DFT results

1. Ti2CuAl (space group Pmmm): EAM (force field) (remark: doubtful: it relaxed to a cell whose proportions differ from the given one's by over 8%; without LO-TO splitting) top zone-centre optical mode 297 cm-1
2. CsGaTe2 (space group C2/c): PBE theoretical density 4.362 g cm⁻³, mean nearest-neighbour distance 3.005 angstrom, unit-cell parameter a 8.549 angstrom, unit cell dimension b 13.23 angstrom, lattice constant c 6.785 angstrom, ∠(a, c) of the conventional cell 114.7 deg
3. ZrTiC2 (space group P4/mmm): PBE DOS within ~0.4 eV of E_F 0.165 states/eV per atom
4. scandium monosulfide (ScS), slab model of the (001) surface, ~8 Å thick, outermost Sc replaced by In: PBE theoretical energy gap 0.00 eV
5. ordered GaP0.6As0.4 (space group R3m), (11-20)-oriented surface, film thickness 7.9 Å: PBE conduction band minimum below the vacuum level 4.00 eV
6. ordered Ga0.5Al0.5P0.5Sb0.5 (space group P3m1): HSE06 theoretical energy gap 0.00 eV
7. β-silicon nitride, (0001)-oriented surface, film thickness 7.3 Å: r2SCAN valence band maximum below the vacuum level 6.00 eV
8. CuPt-ordered Ga0.5Al0.5As (space group R3m), (11-20)-oriented surface, film thickness 8.0 Å: LDA theoretical energy gap 1.11 eV
9. TiZrCN (space group P4/mmm), neutral Ti vacancy, 32-atom cell, from the pure elements: PBEsol defect formation enthalpy ΔH_f 4.78 eV
10. ordered LiZnAs0.75P0.25 (space group P-43m): r2SCAN polycrystalline P-wave velocity 5.347 km/s, speed of sound (shear waves, polycrystal) 3.306 km/s, Θ_D (elastic) 424.5 K
11. Hf4C3N (space group R-3m): PBEsol DOS within ~0.4 eV of E_F 0.155 states/eV per atom
12. ordered Sn0.25Si0.25Ge0.5 (space group R3m), (11-20)-oriented surface, 8.2 Å slab, dangling bonds saturated with H: MACE-MPA-0 (machine-learned potential) excess energy per unit surface area vs. the bulk and free H2 molecules 0.202 J/m²
13. magnesium sulphide (MgS) (space group P63mc), silver dopant on a magnesium site (Ag_Mg) (site 2 of 2), sublattice concentration 1/16: LDA (remark: doubtful: the moment doesn't fit the electron count, so bands are partly filled on this k-mesh) total spin moment per cell 0.776 μB, max. atomic spin moment m_s 0.171 μB
14. antifluorite Li2Te (space group Fm-3m), (111) surface, 7.4 Å film: LDA valence band maximum below the vacuum level 4.94 eV
15. scheelite-type barium tungstate: optB86b-vdW (remark: doubtful: it includes the strain energy of another functional's geometry) E_form -2.82 eV per atom [experiment: formation enthalpy -402 kcal/mol (298 K)]
16. dinickel boride (Ni2B) (space group I4/mcm), (101)-oriented surface, film thickness 8.1 Å: PBE surface energy per unit area 2.23 J/m²
17. ordered YTa0.5Nb0.5O4 (space group P2): MACE-MPA-0 (machine-learned potential) volume 12.7 Å3/atom
18. W2MoS6, neutral vacant tungsten site (Va_W) (site 1 of 2) in a sheet, 27-atom host supercell, chemical potentials taken from the elemental phases: LDA defect formation enthalpy ΔH_f 7.39 eV
19. bulk Janus 3R-MoSSe: HSE03 theoretical E_g^dir 1.984 eV
20. ordered In0.5Al0.5P0.5Sb0.5 (space group R3m), (11-20)-oriented surface, film thickness 8.4 Å: RPBE valence band maximum below the vacuum level 4.69 eV
21. GeP (space group C2/m), sheet, 1 layer: SevenNet-l3i5+D3(BJ) (machine-learned potential) energy of cleavage 0.55 J/m²
22. marcasite FeTe2 (space group Pnnm), (010) surface, 15.4 Å film: rSCAN (remark: doubtful) electron work function 4.91 eV
23. In3Se2S (space group Cm), sheet, 1 layer: LDA valence band maximum below the vacuum level 6.12 eV
24. ordered Ga0.5Al0.5As0.75Sb0.25 (space group Pmm2): PET-OMAD-S (machine-learned potential) E_form -0.29 eV per atom
25. Li4TaBiV2O12 (space group R3): MACE-MPA-0 (machine-learned potential) elastic modulus C44 41.90 GPa, highest Gamma-point phonon wavenumber of the calculated cell 829.1 cm-1, Voigt-Reuss-Hill Poisson ratio ν_VRH 0.281, polycrystalline P-wave velocity 5.356 km/s, speed of sound (shear waves, polycrystal) 2.955 km/s, Θ_D (elastic) 446.4 K
26. wurtzite magnesium telluride (space group P63mc): PBEsol theoretical E_g^dir 2.407 eV [experiment: band gap 3.49 eV (β, wurtzite, direct)]
27. palladium silicide (Pd2Si) (space group Pnma), neutral vacant silicon site (Va_Si), 24-atom cell, Pd-rich growth conditions: LAK (remark: doubtful: it includes the strain energy of another functional's geometry) defect formation enthalpy ΔH_f -0.67 eV
28. clinocervantite (diantimony tetroxide), germanium dopant on an antimony site (Ge_Sb) (4-fold site), sublattice concentration 1/12: PBE0 (remark: doubtful) theoretical max. energy gap near E_F 2.721 eV [experiment: undoped SbO2 (phase not stated): optical gap 2.95 eV (UV spectroscopy)]
29. BaCdPbO4 (space group I4mm): SevenNet-l3i5 (machine-learned potential) (remark: doubtful: the cell and its end members may not have kept one structure) Ba2PbO4–Cd2PbO4 mixing energy (I4/mmm endmembers as reference) 15.58 meV atom⁻¹
30. ordered PtS0.5SeTe0.5 (space group P3m1), 2D slab, 3 ML: PBE+D3(BJ) energy of cleavage 0.85 J/m²
31. In3As2Sb (space group Imm2), (100)-oriented surface, film thickness 8.9 Å: PBEsol conduction band minimum below the vacuum level 3.95 eV
32. GeSi2N4 (space group P21/m), (010)-oriented surface, film thickness 4.4 Å: PBEsol+D3 conduction band minimum below the vacuum level 5.22 eV